Calculated properties

As measured, CdBr2 (hexagonal) has a density of 5.192 g/cm³. According to r2SCAN+D4, rhombohedral CdBr₂ (space group R3̄m, No. 166) has a crystallographic density D_x of 5.14 g/cm³ and an energy above the convex hull of competing phases of -110 meV/atom.